crystal	symmetry	case	method	remark	formation enthalpy [eV/atom]
FrAgSnCl6	P312	-	SOGGA	-	-1.11
Cu5AgPt4	P4/mmm	-	PET-MAD-S 1.6 (machine-learned potential)	-	-0.12
NiBaF6	R-3m	-	r²SCAN	-	-2.78
MoVTa4	I4/mmm	-	HSE06	-	-0.06
Bi6TeO12	R-3	-	r²SCAN	-	-1.28
Ca2Ta2NiPd11	I4/mmm	-	N12	-	-0.46
AuPt	P4/nmm	-	r²SCAN	-	0.03
SnHfO4	I41/amd	-	HSE06	-	-2.47
Mg6Sb2N	Fm-3m	-	LDA	-	-0.53
In4Cu3Mn	I4/mmm	-	BEEF-vdW	-	0.13
PdCo2Si2	P4/mbm	-	HSE06	doubtful: it includes the strain energy of another functional's geometry	-0.35
ZnPd2Ta	P4/mmm	-	PET-OMat-S (machine-learned potential)	-	-0.44
NiCuMg2Ge2	Ibam	-	OFR2	doubtful: it includes the strain energy of another functional's geometry	-0.26
Cu3Co3W2	R32	-	SevenNet-0 (machine-learned potential)	-	0.17
ScV2Ga4	I4/mmm	-	LDA	doubtful: it includes the strain energy of another functional's geometry	-0.47
HfSnS2	R-3m	-	TM	doubtful: it includes the strain energy of another functional's geometry	-1.17
VFe2Pd6	Fmmm	-	GGA-PBEsol	doubtful	-0.18
RbAgInCl6	C2	-	LDA	doubtful: it includes the strain energy of another functional's geometry	-1.29
Ag2RhMg6	P-3m1	-	GGA-PBEsol	-	-0.19
BSi2As	I-42d	-	r²SCAN	-	-0.09
Nb8Se3S	I4mm	-	r²SCAN	doubtful: it includes the strain energy of another functional's geometry	-0.65
Sn3HfS4Se4	Cm	sheet, layer count 1	r²SCAN+rVV10+SOC	doubtful: it includes the strain energy of another functional's geometry	-0.70
PtCo3Ir4Sr8	R3m	-	GGA-PBEsol	-	-0.16
GaAlAsSb	R3m	-	HSE06	doubtful: it includes the strain energy of another functional's geometry	-0.37